a-InGaZnO₄ (low density, 4.75 g/cc), Ga atom (bonded to 4 O at 1.80 to 1.91 Å), defect-free, quenched sample 6
functional: r2SCAN
remark: such values missed their lab check; a learned potential made the glass
⁷¹Ga QCC (C_Q): -24.9 MHz
η (EFG): 0.67

am-Ga₂O₃, Ga atom (bonded to 5 O; 3.77 Å from the defect) at interstitial H (charge -1; as a hydroxyl; nearest metals Ga at 2.0 Å, Ga at 2.5 Å, Ga at 2.5 Å, Ga at 3.1 Å and Ga at 3.7 Å)
functional: LAK on r2SCAN geometries
remark: such values missed their lab check; a learned potential made the glass; metals trap two of the electrons, and in HSE06 such forms are almost never as stable as charge +1; the sign means little, as η is near 1
⁷¹Ga QCC (C_Q): -17.9 MHz

amorphous In-Ga-O with In:Ga = 1:5, Ga atom (bonded to 4 O; 2.57 Å from the defect) at interstitial H (charge -1; as H on metal; nearest metals Ga at 1.6 Å, Ga at 2.6 Å, Ga at 3.1 Å, Ga at 3.2 Å and Ga at 3.3 Å)
functional: r2SCAN
remark: such values missed their lab check; a learned potential made the glass; usually not the lowest form at this charge
⁷¹Ga QCC (C_Q): 8.6 MHz
η (EFG): 0.85

amorphous In-Ga-Zn oxide (In:Ga:Zn = 1:2:1), Ga atom (bonded to 5 O at 1.87 to 2.00 Å), defect-free, quenched sample 3
functional: HSE06 on r2SCAN geometries
remark: such values missed their lab check; a learned potential made the glass
⁷¹Ga QCC (C_Q): -10.3 MHz

amorphous indium gallium zinc oxide with an atomic ratio of In:Ga:Zn = 1:3:6, Ga atom (bonded to 4 O; 3.97 Å from the defect) at interstitial H (charge -1; as H on metal; nearest metals Zn at 1.7 Å, In at 1.9 Å, Zn at 2.8 Å, Zn at 2.9 Å and Zn at 3.2 Å)
functional: LAK on r2SCAN geometries
remark: such values missed their lab check; a learned potential made the glass; usually not the lowest form at this charge
⁷¹Ga QCC (C_Q): -8.5 MHz

amorphous In-Ga-Zn oxide (In:Ga:Zn = 1:3:2), Ga atom (bonded to 4 O; 2.69 Å from the defect) at interstitial H (charge -1; as H on metal; nearest metals Zn at 1.8 Å, In at 1.9 Å, Ga at 2.7 Å, In at 3.2 Å and Ga at 3.2 Å)
functional: LAK on r2SCAN geometries
remark: such values missed their lab check; a learned potential made the glass; usually not the lowest form at this charge; the sign means little, as η is near 1
⁷¹Ga QCC (C_Q): -13.6 MHz

amorphous Ga-Zn-O with Ga:Zn = 2:1, Ga atom (neighbours O at 1.83, 1.85 and 1.89 Å; H at 1.57 Å; nearest metal Ga at 3.00 Å; 1.57 Å from the defect) at an O vacancy holding one H (charge +1; as H on metal; the missing O was bonded to 2 Ga and 2 Zn; nearest metals Ga at 1.8 Å, Zn at 2.1 Å, Ga at 2.4 Å, Zn at 2.6 Å and Ga at 3.4 Å)
functional: HSE06 on r2SCAN geometries
remark: such values missed their lab check; a learned potential made the glass; the sign means little, as η is near 1
⁷¹Ga QCC (C_Q): -21.5 MHz
η (EFG): 0.98

amorphous In-Ga-Zn oxide (In:Ga:Zn = 3:2:1), Ga atom (bonded to 4 O; 3.20 Å from the defect) at an O vacancy holding two H (charge +2; as one H on metal and a hydroxyl; the missing O was bonded to 2 In and 1 Zn; nearest metals In at 1.9 Å, Zn at 2.3 Å, In at 2.6 Å, Ga at 2.9 Å and Ga at 3.3 Å)
functional: r2SCAN
remark: such values missed their lab check; a learned potential made the glass
⁷¹Ga QCC (C_Q): -11.3 MHz
η (EFG): 0.61

amorphous In-Ga-Zn oxide (In:Ga:Zn = 2:2:1), Ga atom (bonded to 5 O at 1.87 to 2.14 Å), defect-free, quenched sample 6
functional: r2SCAN with semicore states
remark: such values missed their lab check; a learned potential made the glass
⁷¹Ga QCC (C_Q): -12.2 MHz

amorphous indium gallium zinc oxide with an atomic ratio of In:Ga:Zn = 2:1:1, Ga atom (bonded to 4 O; 3.90 Å from the defect) at interstitial H (charge +1; as a hydroxyl; nearest metals Ga at 2.5 Å, In at 2.7 Å, In at 3.0 Å, In at 3.3 Å and Zn at 3.5 Å)
functional: HSE06 on r2SCAN geometries
remark: such values missed their lab check; a learned potential made the glass; the sign means little, as η is near 1
⁷¹Ga QCC (C_Q): -13.7 MHz

amorphous In-Ga-Zn oxide (In:Ga:Zn = 3:1:2), Ga atom (bonded to 4 O; 2.90 Å from the defect) at an O vacancy holding one H (charge -1; as H on metal; the missing O was bonded to 2 In and 1 Ga; nearest metals Ga at 1.8 Å, In at 2.2 Å, In at 2.4 Å, Ga at 3.4 Å and Zn at 3.5 Å)
functional: HSE06 on r2SCAN geometries
remark: such values missed their lab check; a learned potential made the glass; it may ionize in a larger cell; metals trap two of the electrons, and in HSE06 such forms are almost never as stable as charge +1
⁷¹Ga QCC (C_Q): -16.5 MHz

amorphous In-Ga oxide (In:Ga = 1:2), Ga atom (bonded to 4 O; 2.23 Å from the defect) at an O vacancy (charge +2; the missing O was bonded to 1 In and 2 Ga; nearest metals Ga at 2.1 Å, In at 2.1 Å, Ga at 2.2 Å, Ga at 2.6 Å and Ga at 3.4 Å)
functional: r2SCAN
remark: such values missed their lab check; a learned potential made the glass; includes a lasting rearrangement of the glass
⁷¹Ga QCC (C_Q): 26.5 MHz
η (EFG): 0.35